- TiSnWO7 (titanium tin tungsten oxide) (P21): r2SCAN+rVV10 atomic volume 11.6 A^3/atom
- YSi2N3 (Pba2): DFT-r2SCAN atomic volume 12.8 A^3/atom
- Ag2Cd2Te3 (silver cadmium telluride) (R-3m): DFT-r2SCAN atomic volume 31.1 A^3/atom
- Sr2YAlO5 (strontium yttrium aluminum oxide) (Pbcn): DFT-r2SCAN atomic volume 15.3 A^3/atom
- BaLa3Mn4O12 (I4/mmm): DFT-r2SCAN atomic volume 11.8 A^3/atom
- W2Au3P5 (tungsten gold phosphide) (R-3m): r2SCAN+rVV10 atomic volume 17.0 A^3/atom
- Ca3In2O6 (calcium indium oxide) (Cmcm), treated as non-magnetic: DFT-r2SCAN atomic volume 13.2 A^3/atom
- TiSiH (Cmcm): DFT-r2SCAN atomic volume 10.3 A^3/atom